{"formula": "CaPt6B4", "sg": "P-3m1, No. 164", "case": "nonmagnetic calculation", "xc": "r²SCAN", "formation energy [eV per atom]": -0.45}
{"formula": "SrIn4", "sg": "I4/mmm, No. 139", "xc": "r²SCAN", "formation energy [eV per atom]": -0.41}
{"formula": "OsO2F", "sg": "C2/c, No. 15", "xc": "r2SCAN+rVV10", "formation energy [eV per atom]": -1.28}
{"formula": "SrBi2O4", "sg": "C2/m, No. 12", "xc": "r2SCAN+rVV10", "formation energy [eV per atom]": -1.90}